DFT results

With PBEsol, we obtain for a neutral missing Ta atom (site 2 of 2) in orthorhombic Ta3Mo intermetallic (space group Immm, #71) (36-atom supercell, Ta-rich conditions) an E_f of 3.6 eV.
With PBEsol, we obtain for the (110) face of tetragonal FePt2Au intermetallic (space group P4/mmm, #123) (film thickness 7.8 Å) an electronic DOS in a window of about ±0.2 eV centered on the Fermi energy of 0.844 states/eV per atom, a spin polarization near the Fermi level of -34.39 % and a highest spin moment of any atom of 3.120 μB.
Calculations on tetragonal Ti4AgZn intermetallic (space group P4/mmm, #123) with SevenNet-l3i5 (machine-learned potential) (remark: without LO-TO splitting) yield a highest phonon wavenumber at q = 0 (without LO–TO splitting) of 266 cm^-1.
With HISS, we obtain for hexagonal yttrium nickel germanide (YNi6Ge6) (space group P6/mmm, #191) a theoretical bandgap of 0.0 eV.
Calculations on orthorhombic AuAg intermetallic (space group Imma, #74) with PBEsol yield a cell volume per atom of 17 A^3/atom.
With PBEsol, we obtain for the (101) face of tetragonal barium ruthenium phosphide (BaRuP) (space group P4/nmm, #129) (film thickness 14.9 Å) a theoretical bandgap of 0.0 eV.
Calculations on Nb substituting for Hf (next to 3 S and 3 Se) in Hf2SSe3 (space group P3m1) (1 in 8) with r2SCAN+D3(BJ) yield a net spin magnetisation per cell of 0.998 μB and a highest spin moment of any atom of 0.663 μB.
Calculations on trigonal lanthanum bismuth selenide (La3BiSe2) (space group P-3m1, #164) with SevenNet-l3i5 (machine-learned potential) yield a heat of formation of -1.7 eV/atom.
Calculations on a (11-20) surface slab of Ga4BP4Sb (~8 Å thick, indexed on the ordered crystal's axes, outermost P replaced by As) with r²SCAN yield an IP of 4.9 eV.
Calculations on the (100) surface of Ge2STe (space group P21/m) (5.8 Å film) with r²SCAN (remark: doubtful: the cell's symmetry or starting geometry may have kept it from a lower structure) yield a specific surface energy of 0.1 J m-2.
Calculations on the (001) surface of CaIrGa4 (space group Pmma) (13.8 Å film) with r²SCAN yield an electronic DOS in a window of about ±0.2 eV centered on the Fermi energy of 0.388 states/eV per atom.
With HSE06, we obtain for a Zn-for-In substitution (next to 4 As) in orthorhombic In2PAs (space group Pmn21, #31) (1/16 substitution) a theoretical largest eigenvalue gap in the neighborhood of the Fermi level of 0.650 eV and a theoretical energy separation between the highest filled and lowest empty states of 0.000 eV.